Computed values

[BEEF-vdW] InBi3Te4 (No. 139): density of electronic states g(E) within roughly 0.2 eV on either side of the Fermi level = 0.536 states/eV per atom